Computed values

When Mg₆BiSbN [F-43m] (+1% biaxial strain in the (001) plane) is calculated with SG4, the mean density of states in a window of roughly ±0.2 eV centred on E_F is 0.397 states/eV per atom, the ΔE vs. the undeformed cell is 0.469 meV per atom and the average in-plane stress (tensile positive) is 0.337 GPa.

When C₅H₇N₁₁O₆ [P-1] (at 2 GPa) is calculated with DD-r²SCANH, the computed VBM–CBM gap is 4.23 eV.

We ran r2SCAN on NbCu₃Al₂ [P6₃/mmc] and found that its cell volume per atom is 13.7 A^3/atom.

When HfSi5N8 [I-4] (+3% biaxial strain in the (001) plane) is calculated with PET-OMat-S (machine-learned potential), the ΔE vs. the undeformed cell is 16.85 meV per atom and the average in-plane stress (tensile positive) is 8.379 GPa.

When Mo₃GaC₂ [P6₃/mmc] is calculated with OFR2, the mean density of states in a window of roughly ±0.4 eV centred on E_F is 0.680 states/eV per atom.

We ran r2SCAN on Ag2HgSiOTe3 [Cm] and found that its electron effective mass m* is 0.15 mₑ.

We ran HSE06 on Sc₂GaSb [Cmcm] (-1.2% uniaxial strain along [001]) and found that its computed VBM–CBM gap is 0.00 eV.

We ran HSE06 on BeMg₂SeTe₂ [Imm2] and found that its lattice parameter a is 4.166 Å, its lattice parameter b is 12.90 Å, its lattice parameter c is 6.055 Å, its density is 3.998 g/cm^3, its average nearest-neighbor distance ⟨d_NN⟩ is 2.468 Å and its d_min(Te–first shell) is 2.437 Å.

We ran HSE06 on Zn₇Cu [Fmmm] (-4.5% biaxial strain in the (010) plane) and found that its cell volume per atom is 14.4 A^3/atom.

When ordered Zn₀.₄Hg₀.₆Te [I-4m2] is calculated with HSE06, the computed minimum vertical band gap is 0.772 eV.

When ordered Pb₂SnSe₂.₅Te₀.₅ [P3m1] is calculated with PBEsol, the ΔE_f is -0.47 eV/atom.

We ran SevenNet-l3i5 (machine-learned potential) on Hf₃IrPdIn₃ [P-6] and found that its isotropic shear modulus μ (Hill approximation) is 29.38 GPa, its aggregate Young's modulus Y (VRH) is 81.13 GPa, its elastic stiffness c11 is 154.6 GPa, its elastic stiffness c12 is 95.20 GPa, its elastic stiffness c13 is 93.82 GPa and its elastic stiffness c33 is 147.3 GPa.

We ran r2SCAN on Ta₅Al₂C₃ [R-3m] and found that its cell volume per atom is 13.7 A^3/atom.

We ran TASK on ordered MgSn₀.₅Ge₀.₅O₃ [C2/m] and found that its computed minimum vertical band gap is 4.298 eV.

We ran PBEsol on CsRbReO₄ [I-4] and found that its isotropic shear modulus μ (Hill approximation) is 2.73 GPa, its aggregate Young's modulus Y (VRH) is 7.75 GPa, its elastic stiffness c11 is 26.73 GPa, its elastic stiffness c12 is 14.40 GPa, its elastic stiffness c13 is 12.08 GPa and its elastic stiffness c33 is 15.86 GPa.

When Bi2Os2O7 [Fd-3m] is calculated with PBEsol, the ΔE_f is -1.13 eV/atom.